Simulation summary

According to a collision-limit estimate on ωB97M-V//PBE0-D3(BJ), the gas-phase reaction AuMe(CNMe) → AuMe + CNMe (CNMe: methyl isocyanide) (remark: not checked against measurements) has an upper bound on log10(k∞/s⁻¹) at 200 °C of -1.1, an upper bound on log10(k∞/s⁻¹) at 300 °C of 2.2 and an upper bound on log10(k∞/s⁻¹) at 400 °C of 4.4.

According to PBE0-D3(BJ)/SMD//B3LYP-D4 with no outer waters, the aqueous equilibrium [Bi(H2O)8]³⁺ + C6H5N3 ⇌ [Bi(C6H5N3)(H2O)8]³⁺ (ligand, in any protonation state: benzotriazole) (remark: the same calculation in ωB97M-V/SMD missed its lab check; the method's mean absolute error on like measurements is 8.8 log units) has a lg K for complex formation at 25 °C of -2.4.

At the LAK + Landauer transport level, asymmetric coincidence-site-lattice boundary Σ23 (5 -14 3)/(-5 -13 6) in bcc Mo, misoriented by 40.5°, with interstitial O (site no. 27 of 86 in order of increasing energy from a machine-learning potential, 0.66 solutes per nm²) (remark: the same calculation in r2SCAN missed its lab check on pure metals' clean boundaries) shows a change in specific resistance relative to the clean grain boundary of 0.047 fΩ m², an area-normalized resistance of 1.02 fΩ m², a mean electron reflectivity seen from the (5 -14 3) grain of 54.9 %, a mean electron reflectivity seen from the (-5 -13 6) grain of 54.1 % and an area-normalized Landauer conductance of 0.5332 ×10¹⁵ S/m².

According to r2SCAN-D4//ωB97X-D3(BJ), gaseous WCpH2⁻ (triplet, anion of: (cyclopentadienyl)dihydridotungsten) has a ΔEel(triplet → quintet) of 0.11 eV.

According to r2SCAN on r2SCAN+rVV10 geometries, the reaction Si-N + HF → Si-F + H-N of one molecule with one Si-N bond in hydrogenated amorphous silicon nitride (SiN:H) with 20% H (modelled as Si44N62H26) (at one 1.79 Å bond picked for a low transition state, with the attacked Si bonded to 1 H and 3 N, and the leaving N to 1 H and 2 Si at angles of 109° and 136° to the bond) (remark: the same calculation in r2SCAN+rVV10 missed its lab check on reaction energies; the glass is a bond-switching model; the molecule falls apart with no barrier) has a reaction energy relative to the gas-phase molecule and the pristine glass (negative = exothermic) of -1.66 eV.

According to DFT-r2SCAN, an O atom (bonded to 2 In and 2 Zn; 3.31 Å from the defect) at interstitial H (charge +1; as a hydroxyl; nearest metals Zn at 2.6 Å, In at 2.6 Å, In at 2.6 Å, Zn at 3.0 Å and Ga at 3.0 Å) in amorphous In-Ga-Zn oxide (In:Ga:Zn = 2:1:1) (remark: not checked against measurements; a learned potential made the glass; without the cell's charged background, about 0.2 eV higher per unit of positive charge; with the core hole its sign may differ) has an initial-state ΔBE(O 1s) vs. the O mean in the defect-free film of 0.17 eV and an initial-state O 1s core-level binding energy shift relative to the same atom in the defect-free structure of 0.05 eV.

According to TASK on r2SCAN geometries, ZnO:Ge (P6_3mc, N_Ge = 5.9×10²⁰ cm⁻³, substitutional on 1.39% of the Zn sublattice) (periodic charge-neutral doping, pristine r2SCAN lattice constants, SOC not included) (remark: not checked against measurements) has a penetration of the Fermi level into the conduction band of 1.160 eV.

According to LAK ΔSCF on r2SCAN geometries, a Ga atom (neighbours O at 1.83, 1.84, 1.86 and 1.88 Å; nearest metal Zn at 2.88 Å) in amorphous In-Ga-Zn oxide (In:Ga:Zn = 3:2:1) (defect-free, quenched sample 1) (remark: not checked against measurements; a learned potential made the glass) has a XPS chemical shift ΔEb of the Ga 2p level relative to its mean in the defect-free film of 0.06 eV.

At the r2SCAN-D4//ωB97X-D3(BJ) level, gas-phase NbF5⁺ production via e⁻ + NbF5(NH3) → NbF5⁺ + NH3 + 2e⁻ (remark: not checked against measurements) shows a thermochemical threshold Eth(0 K) of 14.37 eV.

According to r2SCAN+rVV10//rev-vdW-DF2, CH3NH on Mo/N-terminated β-Mo2N(001) (remark: the same calculation in rev-vdW-DF2 missed its lab check) has an E_f [CH4(g)/NH3(g)/H2(g) reference] of -0.14 eV.

According to r2SCAN+rVV10, polar orthorhombic (Pca21) HfO2 with Al on 6.25% of the cation sites, Si on 3.12% of the cation sites and compensating vacancies on 1.56% of the O sites (stress-free, one quasi-random Hf29Al2SiO63 cell, uniform polarization reversal with oxygen crossing the cation planes, through Pbcm) (remark: not checked against measurements) has a polarization reversal barrier of 192.1 meV per formula unit, an energy of the polarization-reversed state with respect to the starting state, for a fixed dopant arrangement of 21.0 meV per formula unit and a c-axis spontaneous polarization, half the polarization change on switching of 80.9 μC/cm2.

According to DFT-PBEsol, a kink in a close-packed, triangular-microfaceted step of type B bounding the (111) terrace of Cu (Fm-3m) (unreconstructed kinked (17 19 9) surface with 7.3 Å terraces and a kink every 11.4 Å, mean over Cu sites with CN = 9 (r_cut = 3.03 Å)) has a z − z_bulk (z along the outward normal of the vicinal surface) of -0.01 Å, a mean signed deviation of bond lengths from their bulk values of -0.7 % and a centre of the occupied d band (εd − EF) of -2.58 eV.